First-principles data

We ran r2SCAN+rVV10 on a Ta atom (in C10H31N5Ta; bonded to 5 N, and to O of the surface) of reacted Ta(NMe2)5 (turned into C10H31N5Ta (with H from the slab, on Ga and O)) on amorphous InGaZnO₄ surface at a coverage of 6.9 OH per nm² (coverage 0.86 per nm²) (remark: one small patch, and a learned potential made the glass; the surface is metastable, as it has a lower form; other products may be lower) and found that its shortest bond length Ta-N is 2.00 Å, its longest bond length Ta-N is 2.42 Å, its bond length Ta-O (to the surface) is 1.98 Å and its height above the adsorbate-free surface's top heavy atom is 1.7 Å. We ran r2SCAN+rVV10 on a surface Ta atom (bonded to 5 N, and to F of the adsorbate; 0.5 Å below the adsorbate-free surface's top heavy atom; one of 4 alike) beside reacted SF6 (split into F2S (on Ta) and 4 × F (on Ta)) on clean, distorted cubic TaN(100) surface (coverage 0.65 per nm²) (remark: the thin slab distorts; the surface is metastable, as it has a lower form; other products may be lower) and found that its shortest bond length Ta-N is 2.17 Å, its longest bond length Ta-N is 2.31 Å and its bond length Ta-F (to the adsorbate) is 1.90 Å.